Simulation summary

DFT (LDA) run on FeTaTe4 [P-6m2] finished: net moment = 0.26 μB/atom